First-principles data

Compound, Symmetry, System, Functional, Remark, Result
CdTa₂Br₆, No. 12, -, vdW-DF-cx, doubtful: it includes the strain energy of another functional's geometry, formation energy -0.99 eV/atom
BiVO3, R3c, on the lattice of BiNiO3, r2SCAN, -, density of states within about 0.2 eV of the Fermi level 0.580 states/eV per atom; spin polarisation near the Fermi level 100 %; largest spin moment on one atom 1.833 μB
V₅Se₂, No. 139, +3% shear deformation between [100] and [001], vdW-DF, -, theoretical band gap 0.00 eV
InCuC₄N₄, No. 215, -, LAK, doubtful, hole mass (harmonic mean over directions) 6.435 m_e
Te2O2SeS, Pm, +1% biaxial strain in the (001) plane, rev-vdW-DF2, doubtful: it relaxed to a cell whose proportions differ from the given one's by over 8%, "hole mass (harmonic mean over directions) 0.547 m_e; median energy of the optical transitions 3.177 eV; energy relative to the unstrained cell 0.882 meV/atom; mean in-plane stress, positive in tension 0.820 GPa"
C₂H₄N₂S₂, No. 14, at 3 GPa, GW (G0W0@r²SCAN), -, theoretical smallest direct gap 3.912 eV
GeSi₂, No. 63, -, PBEsol, -, theoretical band gap 0.00 eV
SeO₂, No. 135, +6.75% shear deformation between [110] and [001], rev-vdW-DF2, -, median energy of the optical transitions 6.195 eV; energy relative to the unstrained cell 0.877 meV/atom; shear stress 0.363 GPa
Al₂Cd₅, No. 15, -, LDA, doubtful: it includes the strain energy of another functional's geometry, formation energy 0.13 eV/atom
Ruddlesden-Popper Zr₃Ba₄S₁₀, No. 139, [110] axis strained uniaxially by -1.5%, HSE06, -, lattice constant a 4.989 Å; lattice constant c 35.69 Å; density 4.277 g/cm³; mean distance to the nearest neighbour 2.683 Å; shortest distance from S to its first shell of neighbours 2.489 Å; longest distance from S to its first shell of neighbours 2.596 Å
Ni₁₂PtFe₃, No. 123, -, HSE06, -, density of states within about 0.4 eV of the Fermi level 0.291 states/eV per atom; spin polarisation near the Fermi level -37.26 %; largest spin moment on one atom 3.551 μB
Nb6Cr5Ni, Immm, -2.4% uniaxial strain along [001], HSE06, -, theoretical band gap 0.00 eV
Al₃CuAs₂S₂, No. 115, -, PET-OMat-S (machine-learned potential), -, shear modulus (Hill average) 37.62 GPa; Young's modulus (Hill average) 96.12 GPa; elastic constant C11 136.2 GPa; elastic constant C12 28.58 GPa; elastic constant C13 54.79 GPa; elastic constant C33 100.2 GPa
ErAsO4, I41/a, -, MACE-MPA-0 (machine-learned potential), -, volume 11.9 Å³/atom
PdRuHf₂P₂, No. 40, -, LDA, doubtful: it includes the strain energy of another functional's geometry, energy relative to the I-42d order 5.256 meV/atom
Rb2MgIBr3, Immm, -, evGW0@PBEsol, -, theoretical band gap 5.78 eV